Calculated properties

Calculations on Zr on Hf's site next to a vacancy of O in monoclinic HfO2 [P21/c] (charge +1, spin 1/2, on the O site with 3 Hf at a mean 2.08 Å, about C1 symmetry, nucleus: O with 3 Hf at 2.06 to 2.10 Å, 3.62 Å from the atom with the most spin) with DFT-HSE06 yield a PAW-sphere p spin population of the atom of 0.013 electrons.